DFT results

Within the study of a defect (r2SCAN, against HSE06's band edges), a Co_Ga center in ZnGaAsS in R3m is found to have a defect's formation energy in mid-gap, under the growth that favours it of 0.77 eV. the Co14Al(1 0 1) surface in P4_2/mnm was studied in DFT (r2SCAN), where its surface energy equals 2.3 J/m2. the CaHf3N4(01-18) surface in R-3m (slab: large) was studied in RPBE, where its adsorption energy of H by RPBE equals -0.36 eV. Within hybrid DFT (HSE06), Ag2AuBr6 in P-1 is found to have a calculated band gap of 1.3 eV.